CdIn₄Sb₄Se (#8)
functional: r²SCAN+rVV10
density ρ: 5.65 g/cm^3
energy relative to the most stable decomposition products: 24 meV/atom
cohesion energy: 2.86 eV/atom

NpRu₆Ga₅ (#65)
functional: DFT (r2SCAN)
density ρ: 11.51 g/cm^3
energy relative to the most stable decomposition products: -3 meV/atom
cohesion energy: 5.08 eV/atom
DOS at EF: 0.58 per eV per atom

IrO₃ (#167)
functional: DFT (r2SCAN)
density ρ: 9.37 g/cm^3
energy relative to the most stable decomposition products: 110 meV/atom
cohesion energy: 4.52 eV/atom
DOS at EF: 0.44 per eV per atom

Fe₂GaSi (#123)
functional: DFT (r2SCAN)
density ρ: 8.00 g/cm^3
energy relative to the most stable decomposition products: 141 meV/atom
cohesion energy: 4.27 eV/atom
DOS at EF: 0.71 per eV per atom

Ti₂Nb₂C₃N (#166)
functional: DFT (r2SCAN)
density ρ: 6.52 g/cm^3
energy relative to the most stable decomposition products: 18 meV/atom
cohesion energy: 7.29 eV/atom
DOS at EF: 0.34 per eV per atom

Pd₅Si (#12)
functional: DFT (PBEsol)
density ρ: 10.91 g/cm^3
energy relative to the most stable decomposition products: 5 meV/atom
DOS at EF: 0.53 per eV per atom
experimental value: Pd5Si (monoclinic, P21): density 10.76 g/cm³ (calculated from X-ray cell)

LaVO₄ (#88)
functional: DFT (r2SCAN)
density ρ: 5.22 g/cm^3
energy relative to the most stable decomposition products: 18 meV/atom
cohesion energy: 6.60 eV/atom

CaNb₂O₄ (#57)
functional: r²SCAN+rVV10
density ρ: 5.52 g/cm^3
energy relative to the most stable decomposition products: -78 meV/atom
cohesion energy: 6.86 eV/atom

Ge₂Te₃ (#162)
functional: r²SCAN+rVV10
density ρ: 5.92 g/cm^3
energy relative to the most stable decomposition products: 19 meV/atom
cohesion energy: 3.14 eV/atom
DOS at EF: 0.39 per eV per atom

ZrGa (#141)
functional: DFT (r2SCAN)
density ρ: 6.96 g/cm^3
energy relative to the most stable decomposition products: -53 meV/atom
cohesion energy: 4.99 eV/atom
DOS at EF: 0.47 per eV per atom

GaGe₆Te₈ (#148)
functional: r²SCAN+rVV10
density ρ: 5.72 g/cm^3
energy relative to the most stable decomposition products: 123 meV/atom
cohesion energy: 3.16 eV/atom
DOS at EF: 0.50 per eV per atom

KCu2TaSe4 (Ama2)
functional: DFT (r2SCAN)
density ρ: 5.24 g/cm^3
energy relative to the most stable decomposition products: -1 meV/atom
cohesion energy: 4.20 eV/atom

Rb₂NaZn₂H₅C₄O₁₄ (#14)
functional: DFT (r2SCAN)
density ρ: 3.21 g/cm^3
energy relative to the most stable decomposition products: -7 meV/atom
cohesion energy: 4.68 eV/atom

CuHf₆N₄ (#164)
functional: DFT (r2SCAN)
density ρ: 13.08 g/cm^3
energy relative to the most stable decomposition products: 114 meV/atom
cohesion energy: 6.93 eV/atom
DOS at EF: 0.39 per eV per atom

AuAsO₄ (#15)
functional: DFT (r2SCAN)
density ρ: 6.06 g/cm^3
energy relative to the most stable decomposition products: -45 meV/atom
cohesion energy: 3.75 eV/atom

Li3Ba3In (Cmcm)
functional: DFT (r2SCAN)
density ρ: 3.45 g/cm^3
energy relative to the most stable decomposition products: 29 meV/atom
cohesion energy: 2.06 eV/atom
DOS at EF: 0.63 per eV per atom

LaY (#194)
functional: DFT (r2SCAN)
density ρ: 5.35 g/cm^3
DOS at EF: 1.08 per eV per atom

YRh3As2 (C2/m)
functional: DFT (r2SCAN)
density ρ: 9.08 g/cm^3
energy relative to the most stable decomposition products: 1 meV/atom
cohesion energy: 5.30 eV/atom
DOS at EF: 0.28 per eV per atom

Ca₂Au₆Sb (#147)
functional: DFT (r2SCAN)
density ρ: 11.84 g/cm^3
energy relative to the most stable decomposition products: 35 meV/atom
cohesion energy: 3.60 eV/atom
DOS at EF: 0.36 per eV per atom

TiO2-II (Pbcn)
functional: DFT (r2SCAN)
density ρ: 4.33 g/cm^3
energy relative to the most stable decomposition products: 8 meV/atom
cohesion energy: 6.77 eV/atom
experimental value: density 4.33 g/cm³ (columbite TiO2-II); TiO2 (phase not stated): cohesive energy 6.59 eV per atom (atomization enthalpy at 298 K, from measured heats, thermochemical cycle)

GeMoO₂ (#64)
functional: vdW-DF-cx
density ρ: 6.36 g/cm^3
energy relative to the most stable decomposition products: 396 meV/atom
DOS at EF: 0.25 per eV per atom

Sr₃Ga₂O₆ (#12)
functional: DFT (r2SCAN)
density ρ: 5.36 g/cm^3
energy relative to the most stable decomposition products: 86 meV/atom
cohesion energy: 5.11 eV/atom

Hg₇Cd₈ReTe₈S₈ (#1)
functional: r²SCAN+rVV10
density ρ: 6.73 g/cm^3
energy relative to the most stable decomposition products: 187 meV/atom
cohesion energy: 2.44 eV/atom

G-phase Ti₆Ni₁₆Ge₇
functional: DFT (r2SCAN)
density ρ: 8.01 g/cm^3
energy relative to the most stable decomposition products: 30 meV/atom
cohesion energy: 4.97 eV/atom
DOS at EF: 0.59 per eV per atom

Sn8Te7S (R3m)
functional: r²SCAN+rVV10
density ρ: 6.21 g/cm^3
energy relative to the most stable decomposition products: 21 meV/atom
cohesion energy: 3.31 eV/atom
DOS at EF: 0.00 per eV per atom

Y₅Pd₂ (#15)
functional: DFT (r2SCAN)
density ρ: 5.66 g/cm^3
energy relative to the most stable decomposition products: 12 meV/atom
cohesion energy: 4.65 eV/atom
DOS at EF: 1.17 per eV per atom

ordered HgTe₀.₂Se₀.₈ (#119)
functional: DFT (r2SCAN)
density ρ: 7.83 g/cm^3
energy relative to the most stable decomposition products: 10 meV/atom
cohesion energy: 1.71 eV/atom
DOS at EF: 0.01 per eV per atom

Bi₇Al₈W(BO₃)₁₆ (#5)
functional: DFT (r2SCAN)
density ρ: 4.36 g/cm^3
energy relative to the most stable decomposition products: 92 meV/atom
cohesion energy: 6.03 eV/atom

Sc4C3 (I-43d)
functional: r²SCAN+rVV10
density ρ: 3.87 g/cm^3
energy relative to the most stable decomposition products: -57 meV/atom
cohesion energy: 6.38 eV/atom

ScSbS₃ (#11)
functional: r²SCAN+D4
density ρ: 3.74 g/cm^3
energy relative to the most stable decomposition products: 48 meV/atom

Y₂Zr₂O₇ pyrochlore
functional: r²SCAN+rVV10
density ρ: 5.47 g/cm^3
energy relative to the most stable decomposition products: 56 meV/atom
cohesion energy: 7.53 eV/atom

Cs₂In₇Sb (#115)
functional: r²SCAN+rVV10
density ρ: 6.13 g/cm^3
energy relative to the most stable decomposition products: 41 meV/atom
cohesion energy: 2.54 eV/atom
DOS at EF: 0.42 per eV per atom